Calculations on a sheet of PAsO$_{4}$ (space group Pnma) (3 layers) with LDA yield an EA of 5.00 eV.

With HSE, we obtain for a sheet of Mo3WS4Se4 (space group R3m) (1 layer) (remark: doubtful) an EA of 3.56 eV.